Within HISS, MgLaPd (P-62m, No. 189) is found to have a calculated band gap of 0.00 eV. Cs2TlH3F6 (C2/m, No. 12) was studied in DFT (r2SCAN), where its formation energy equals -2.21 eV per atom.